First-principles data

At the DFT (r2SCAN) level, the (10-13) surface of InGa15As16 (space group P3m1) shows a surface energy of 0.77 J/m². According to r²SCAN+D4, 1T-ZrS2 has a shear modulus of 23 GPa and a Young's modulus of 57 GPa. According to DFT (r2SCAN), Tm2CuAl (space group P4/mmm, tetragonal) has a formation energy of -0.37 eV per atom. At the DFT (r2SCAN) level, Ni5Cu2Zn6 (space group I-43m, cubic) shows a density of 8.65 g/cm³, an energy above competing phases of 94 meV/atom, a cohesive energy of 3.19 eV/atom and a states at Fermi level of 0.43 per eV per atom. According to DFT (PBEsol), W5Re2C7 (space group Amm2, orthorhombic) has a volume of 10.1 Å³ per atom. At the HSE06+D3 level, GaClF2 (space group P-1) shows a volume of 17.8 Å³ per atom. According to DFT (r2SCAN), Pt5Ga3 (space group Pbam) has a magnetic moment of 0.00 μB per atom. At the r²SCAN+rVV10 level, Ba2La8Al2Sb2O3 (space group P4/mmm, tetragonal) shows a magnetic moment of 0.00 μB per atom. According to DFT (r2SCAN), LiCuP2N4 (space group I-4) has a magnetic moment of 0.00 μB per atom. According to hybrid DFT (HSE06), InGa14Sb3As12 (space group I-4, tetragonal) (carriers: electrons) has an electron mass in HSE06, in the lightest direction of 0.06 mₑ, an electron mass in HSE06, in the heaviest direction of 0.06 mₑ, an assured density-of-states mass of the electrons in HSE06 of 0.06 mₑ, a complexity factor of the electrons in HSE06 of 0.9, an assured complexity factor of the electrons in HSE06 of 0.9 and a least vertical distance from the electrons' band to the next, near its edge, in HSE06 of 0.71 eV. According to DFT (r2SCAN), Mg5Pd6Si (space group Cmmm) has a density of 7.13 g/cm³, an energy above competing phases of 10 meV/atom, a cohesive energy of 3.85 eV/atom and a states at Fermi level of 0.37 per eV per atom. At the DFT (r2SCAN) level, ordered Mg0.5Zn0.5BeTe2 (space group P2_1, monoclinic) shows a density of 4.82 g/cm³, an energy above competing phases of 30 meV/atom and a cohesive energy of 3.09 eV/atom.